With DFT-r2SCAN, we obtain for the (510) facet of monoclinic Ag₇Al₃ (C2/m) an E_vac − E_F of 4.64 eV.
With DFT-r2SCAN, we obtain for the (101) surface of La5Si3 (C2/m) an E_vac − E_F of 3.06 eV.
With DFT-r2SCAN, we obtain for the (001) facet of alpha-zirconium monosilicide (Pnma) an E_vac − E_F of 3.54 eV.
Calculations on the (103) surface of KAu2Zn2 (I4/mmm) with r2SCAN+rVV10 yield an E_vac − E_F of 3.44 eV.
With r2SCAN+rVV10, we obtain for the (10-12) surface of Sc5Pb3 (P63/mcm) an E_vac − E_F of 3.87 eV.
With DFT-r2SCAN, we obtain for the (112) facet of tetragonal MnAu (P4/mmm) an E_vac − E_F of 4.14 eV.
Calculations on the (101) surface of ErPt2Si (Pnma) with DFT-r2SCAN yield an E_vac − E_F of 3.22 eV.
With DFT-r2SCAN, we obtain for the (110) facet of monoclinic Cu₇Sb (P2₁/m) an E_vac − E_F of 4.70 eV.
Calculations on the (01-15) facet of rhombohedral Mg₃Pd₄Sb (R-3m) with r2SCAN+rVV10 yield an E_vac − E_F of 4.03 eV.
Calculations on the (110) facet of tetragonal Ta₄Nb₄Mo (I4/mmm) with DFT-r2SCAN yield an E_vac − E_F of 4.69 eV.
Calculations on the (11-20) surface of NbAs (P-6m2) with DFT-r2SCAN yield an E_vac − E_F of 4.40 eV.
Calculations on the (0001) facet of rhombohedral ErLu₂Fe₉ (R-3m) with DFT-r2SCAN yield an E_vac − E_F of 3.09 eV.
With DFT-PBEsol, we obtain for the (210) facet of cubic Nb₃Sb (Pm-3n) an E_vac − E_F of 4.18 eV.
Calculations on the (121) facet of orthorhombic Ba₃Pt₄Sb₄ (Immm) with r2SCAN+rVV10 yield an E_vac − E_F of 3.42 eV.
Calculations on the (331) facet of cubic Laves phase ZrIr₂ with DFT-r2SCAN yield an E_vac − E_F of 3.98 eV.
Calculations on the (111) surface of alpha-ThC2 (C2/c) with r2SCAN+rVV10 yield an E_vac − E_F of 3.07 eV. Measurements on ThC2 (C2/c) find a work function of 3.5 eV (thermionic emission).